[r²SCAN with HSE06 band edges] K-phase YSiO2N (C2/c), O_N defect, site 8f at 0.1 0.34 0.12, in the growth that favours it most (remark: By its imaginary polar vibration the perfect crystal would distort at 0 K, and these numbers are for the undistorted form): formation energy (E_F = E_g/2) = -0.26 eV
[r²SCAN with HSE06 band edges] Ba4Sn3O10 (I4/mmm), Ba_i defect, in the growth that favours it most (remark: further charges may be stable): formation energy (E_F = E_g/2) = 2.61 eV